When the Cr2Nb8O7 (101) surface (space group I4/mmm, #139) (without spin polarization) is calculated with r2SCAN meta-GGA, the surface formation energy is 2.3 J/m^2.
We ran r²SCAN+rVV10 on SnGeSiS6 (space group P2_1/c, #14) and found that its atomic volume is 23 Å³/atom.
When ilmenite-type CoMnO3 is calculated with r²SCAN+U, the atomic volume is 10 Å³/atom.
When Mn2Ga2Al2Te7Se (space group Pm, #6) is calculated with r²SCAN+rVV10, the largest atom-resolved magnetic moment is 4.26 μB, the magnetization is 0.00 T and the energy by which FM order is favored over the best competing order is -73 meV per magnetic atom.
We ran r²SCAN+rVV10 on V3As2Se3 (space group P-1, #2) and found that its atomic volume is 18 Å³/atom.
When CaMg2Pd (space group Cmcm, #63) is calculated with r2SCAN meta-GGA, the density is 3.51 g/cc, the decomposition energy (negative if stable) is -10 meV atom⁻¹, the cohesive energy is 2.88 eV per atom and the density of states at the Fermi energy is 0.54 per eV per atom.
We ran r2SCAN meta-GGA on NiTi2V2N3 (space group P-3m1, #164) (remark: the magnetic order is undecided) and found that its magnetization M is 0.2 μB/atom.
When the (103) surface of Na2YbMgS3 (space group Pnma) is calculated with r2SCAN meta-GGA, the surface formation energy is 0.6 J/m^2.